DFT results

Crystal	Space group	Theory	Result
rubidium magnesium phosphate (RbMgPO4)	Pnma	r2SCAN	mean Bader charge (Rb) 0.89 e; mean Bader charge (Mg) 1.77 e; mean Bader charge (P) 3.90 e; mean Bader charge (O) -1.64 e
ZnPt2Ca	R-3m	r2SCAN	mean Bader charge (Ca) 1.42 e; mean Bader charge (Pt) -0.92 e; mean Bader charge (Zn) 0.42 e
Fe7Zr6	R-3m	r2SCAN	mean Bader charge (Zr) 0.86 e; mean Bader charge (Fe) -0.74 e
Mn4MgSi8O22	P1	r2SCAN+U	mean Bader charge (Mg) 1.78 e; mean Bader charge (Mn) 1.73 e; mean Bader charge (Si) 3.34 e; mean Bader charge (O) -1.61 e